Calculations on Fm-3m ZrO2(110), distorted by relaxation, on Fm-3m Al(110), which rearranged with r²SCAN+rVV10 (remark: this method missed its lab check) yield an out-of-plane high-frequency dielectric constant of the film of 5.02.
With r²SCAN+rVV10, we obtain for polar orthorhombic ZrO2(110)/NiAl(110) (remark: this method missed its lab check) an out-of-plane high-frequency dielectric constant of the film of 5.12.
Calculations on Mg(OH)2(0001)/TiN(100) with r²SCAN+rVV10 (remark: this method missed its lab check) yield an out-of-plane high-frequency dielectric constant of the film of 2.55.
Calculations on Y2O3(110)/Pt(110) with r²SCAN+rVV10 (remark: this method missed its lab check) yield an out-of-plane high-frequency dielectric constant of the film of 3.78.
With r²SCAN+rVV10, we obtain for P31c Si3N4(10-10) on Im-3m Ta(110) (remark: this method missed its lab check) an out-of-plane high-frequency dielectric constant of the film of 4.07.
Calculations on SrF2(111)/Ir(111) with r²SCAN+rVV10 (remark: this method missed its lab check) yield an out-of-plane high-frequency dielectric constant of the film of 2.18.
Calculations on Fm-3m MgO(100) on I41/amd Mo2N(001) with r²SCAN+rVV10 (remark: carriers leaked into the film; this method missed its lab check) yield an out-of-plane high-frequency dielectric constant of the film of 3.16.
Calculations on La2Si2O7(001)/RuO2(101) with r²SCAN+rVV10 (remark: this method missed its lab check) yield an out-of-plane high-frequency dielectric constant of the film of 3.27.
With r²SCAN+rVV10, we obtain for AlN(11-20)/tetragonal MoO2(100) (remark: this method missed its lab check) an out-of-plane high-frequency dielectric constant of the film of 4.20.
With r²SCAN+rVV10, we obtain for Nb2O5(100)/Ru(0001) (remark: carriers leaked into the film; this method missed its lab check) an out-of-plane high-frequency dielectric constant of the film of 5.84.
Calculations on t-HfO2(100) (distorted by relaxation)/RuO2(100) with r²SCAN+rVV10 (remark: this method missed its lab check) yield an out-of-plane high-frequency dielectric constant of the film of 4.88.
With r²SCAN+rVV10, we obtain for Pca21 ZrO2(210) on I41/amd Mo2N(101), which rearranged (remark: this method missed its lab check) an out-of-plane high-frequency dielectric constant of the film of 5.01.